ordered Ge0.5Si0.5O2 [P21, #4], (001)-oriented surface, 14.3 Å film by PBE0@PBE -> conduction band minimum below the vacuum level 4.7 eV